According to rev-vdW-DF2, the dissociation of adsorbed CH$_3$OH into CH$_3$O* and H* on Ru(0001) bearing 1.3 2,3-dimethyl-1,3-butadiene per nm² (1.59 nm² cell, dmbd: 2,3-dimethylbutadiene) (remark: this method missed its lab check on clean surfaces' barriers; any barrier to entering the layer is left out) has an apparent activation energy relative to the gas-phase reactant of -0.07 eV.